First-principles data

clean (111) surface of iridium, surface Ir atom (bonded to 9 Ir, and to O of the adsorbate; level with the adsorbate-free surface's top heavy atom; one of 2 alike) beside intact adsorbed CF3COOH, surface coverage 0.98 nm⁻² / r²SCAN+rVV10 / shortest Ir-Ir bond distance 2.65 angstrom / upper end of the Ir–Ir bond-length range 2.79 angstrom / Ir(surface)-O(adsorbate) bond distance 2.18 angstrom